With TM, we obtain for a substitutional lithium impurity at the silver site (13-fold site) in TiAg₂Cu₃Al₄ (space group Cm, No. 8) (1 in 6) a density of states within about 0.4 eV of the Fermi level of 0.499 states/eV per atom.
Calculations on SrPtIn(001) surface (space group P2₁3, No. 198) (10.5 Å film) with HISS (remark: doubtful: it includes the strain energy of another functional's geometry) yield a surface energy of 0.8 J/m2.
Calculations on Mg₂Y₃In(110) surface (space group P4/mmm, No. 123) (5.3 Å film) with r²SCAN yield a surface energy of 1.1 J/m2.
With PBEsol+DMFT, we obtain for a substitutional titanium impurity at the gallium site in GaS (space group R-3m, No. 166) (12.5% Ti) a largest lasting moment of a d shell in the paramagnet of 0.892 μB and a largest instantaneous moment of a d shell of 1.562 μB.
With WC, we obtain for CrRh3 (space group Pm-3m) a density of states within about 0.4 eV of the Fermi level of 1.062 states/eV per atom, a spin polarisation near the Fermi level of 32.60 % and a largest spin moment on one atom of 1.768 μB.
With HSE06, we obtain for PdAu (space group Pmma) a density of states within about 0.4 eV of the Fermi level of 0.445 states/eV per atom.
Calculations on a neutral nickel-site vacancy in Mg₂Rh₅NiB₂ (space group P4/mbm, No. 127) (40-atom cell, from the pure elements) with r²SCAN yield a formation energy of 1.3 eV.
With r²SCAN, we obtain for Sr₂FeAs₂O₆ (space group C2/m, No. 12) a calculated widest gap near the Fermi level of 1.126 eV and a calculated gap between filled and empty levels of 1.019 eV.